Simulation summary

Calculations on the elementary step HCHO* ⟶ CH2* + O* on a Ru(0001) surface precovered with 4-isopropyltoluene at 0.6 nm⁻² (1.59 nm² cell, cymene: p-cymene) with r2SCAN+rVV10//rev-vdW-DF2 (remark: the same calculation in rev-vdW-DF2 missed its lab check on clean surfaces' barriers; any barrier to entering the layer is left out) yield a TS energy vs. gas-phase reactant of -0.66 eV.
Calculations on the H-H pair (interstitial H) in cubic molybdenum (Mo) [Im-3m, no. 229] (pair at 1.62 Å in a cell of 108 lattice sites, bridged by 3 host atoms, 4 Mo in the first shell of each H) with RPBE on rescaled r2SCAN geometries (remark: not checked against measurements) yield a binding energy (positive for attraction) of -0.385 eV.
Calculations on a surface F atom (bonded to 2 Hf; 3.3 Å below the adsorbate-free surface's top heavy atom) beside adsorbed atomic O on fluorinated m-HfO2(-111) at a coverage of 18.3 F atoms nm⁻² (adsorption density 0.76 nm⁻²) with PBEsol ΔSCF on r2SCAN+rVV10 geometries (remark: its lab check passed, but had no case like this; the surface is metastable, as it has a lower form; a bond of the surface opens) yield an EB(F 1s) (adsorbate-free surface E_vac = 0, calibrated to one experimental line) of 692.91 eV.
With PBEsol on rescaled r2SCAN geometries, we obtain for cleavage on the (001) plane of Pt2Si [I4/mmm] (cut between atomic planes 1.49 Å apart, with Si outermost on one side and Pt on the other) (remark: not checked against measurements) a relaxed cleavage energy (sum over both faces, 1×1 cell) of 4.02 J/m^2, a rigid W_sep (both faces together, unrelaxed) of 4.17 J/m^2 and a peak cohesive stress in unrelaxed cleavage, approximated by the stress at r2SCAN's peak-stress opening of 28.4 GPa.
Calculations on an O atom (of a hydroxyl; neighbours Zn at 1.94 Å (which has 4 O), Zn at 1.99 Å (5 O), Zn at 2.07 Å (5 O); H at 0.991 Å; 0.99 Å from the defect) at interstitial H (charge +1; as a hydroxyl; nearest metals Zn at 2.3 Å, Zn at 2.4 Å, Zn at 2.5 Å, Ga at 2.8 Å and Zn at 2.8 Å) in non-crystalline In–Ga–Zn oxide with [In]:[Ga]:[Zn] = 1:3:6 (broadening of 1 eV, energy axis shifted so the ZnO peak matches experiment) with r2SCAN with half a core hole (remark: not checked against measurements; a learned potential made the glass) yield an O K-edge absorption cross section at the 1st of 4 peaks of 1.13 Mb, a σ_peak (O K-edge, 2nd of 4 peaks) of 1.26 Mb, an O K-edge absorption cross section at the 3rd of 4 peaks of 1.00 Mb and an O K-edge NEXAFS peak height (absolute cross section, 4th of 4 peaks) of 0.53 Mb.
With r2SCAN, we obtain for polar orthorhombic (Pca21) ZrO2 with Nd on 6.25% of the cation sites and compensating vacancies on 1.56% of the O sites ((111) film at -2% biaxial strain, one quasi-random Zr30Nd2O63 cell, single domain, axis 1 the long one and 3 along the polarization as counted from fluorite) (remark: not checked against measurements; functionals disagree widely) a piezoelectric coefficient e33 of -1.48 C m⁻².
Calculations on HBr-induced splitting of WO2(OH)-OWO2OH (WO3 model cluster) at its W–O bond under aqueous conditions (route starting with metal binding of the new group, in 1 M pre-associated etchant with 3 extra explicit solvent waters) with ωB97M-V/SMD//B3LYP-D4 (remark: this method missed its lab check; the change with temperature is unreliable; the metal has fewer neighbors than in many solids, so may react far more easily than its film; the metal may hold too few waters; ωB97M-V's barriers on metals are below measured ones; forms with a further bridge, which can be much lower, were left out) yield a largest free energy barrier at 80 °C measured from the reactants or any preceding minimum of 60.1 kJ/mol and a base-10 logarithm of the per-bond Eyring rate in s⁻¹ at 80 °C and a pre-associated etchant concentration of 1 mol L⁻¹ of 4.0.
With HISS + one-dimensional multiphonon theory with HSE06 coupling, we obtain for P on Ge's site next to a vacancy of Ge in diamond-cubic Ge [Fd-3m] (net spin 1 μB at charge -2 and 0 μB at charge -3) (remark: other routes probably dominate; such values missed their lab check badly, and real capture can be far faster) a direct nonradiative multiphonon electron capture cross section at T = 300 K, initial charge state -2 of 9e-17 cm².
Calculations on an extra Ga atom in silicon-rich hydrogenated amorphous silicon nitride (SiN:H) with 13% H (Fermi level at mid-gap) with DD-PBE0 on r2SCAN geometries (remark: not checked against measurements; the glass is a bond-switching model) yield a stable charge state q of 1 e.
With RPBE//r2SCAN+rVV10, we obtain for the reaction InCH3(g) + H* → InH(CH3)* (insertion in a surface bond) at a surface In atom on H-covered InN(0001) (H on three top atoms in four, 1.30 nm² cell) (remark: not checked against measurements) an energy of adsorption before reaction, with negative values for bound states of -1.43 eV.
With detailed balance with unit sticking on rev-vdW-DF2, we obtain for Ni(dmap)2 adsorbed on Al-terminated NiAl(100) (dmap: 1-dimethylamino-2-propoxide) (remark: this method missed its lab check on binding energies; a bond is so stretched that an adsorbate may be little more than its pieces) a lg(k_des/s⁻¹) at T = 200 °C of -42.0, a lg(k_des/s⁻¹) at T = 300 °C of -31.5 and a lg(k_des/s⁻¹) at T = 400 °C of -24.1.
With r2SCAN-D4//ωB97X-D3(BJ), we obtain for the gas-phase dissociative ionization e⁻ + PtCp2 → PtCp + Cp⁺ + 2 e⁻ (remark: not checked against measurements) an Eth (thermochemical, 0 K) of 11.45 eV.